Computed values

[DFT (r2SCAN)] BaRuV2O8 (space group C2/m): effective valence band density of states (300 K) = 1.9e+20 cm^-3, spacing between the uppermost valence band and the next one of like spin = 1.92 eV, magnitude of the VBM offset between spin channels = 0.59 eV
[r²SCAN+U] triclinic chromium vanadium oxide (CrV2O6) (space group P-1): effective valence band density of states (300 K) = 4.8e+20 cm^-3, spacing between the uppermost valence band and the next one of like spin = 0.10 eV, magnitude of the VBM offset between spin channels = 1.56 eV
[r²SCAN+U] triclinic MnCr3P6Te2O24 (space group P1): effective valence band density of states (300 K) = 9e+20 cm^-3, spacing between the uppermost valence band and the next one of like spin = 0.01 eV, magnitude of the VBM offset between spin channels = 0.51 eV
[DFT (r2SCAN)] GaMo4Se8 (space group F-43m): effective valence band density of states (300 K) = 5.4e+20 cm^-3, spacing between the uppermost valence band and the next one of like spin = 0.00 eV, magnitude of the VBM offset between spin channels = 0.08 eV
[r²SCAN+U+rVV10] triclinic rubidium cobalt chloride (Rb6Co3Cl14) (space group P1): effective valence band density of states (300 K) = 6.8e+20 cm^-3, spacing between the uppermost valence band and the next one of like spin = 0.00 eV, magnitude of the VBM offset between spin channels = 0.29 eV
[r²SCAN+U] BiMnO3 (space group Pnma): effective valence band density of states (300 K) = 2.2e+20 cm^-3, spacing between the uppermost valence band and the next one of like spin = 0.07 eV, magnitude of the VBM offset between spin channels = 0.59 eV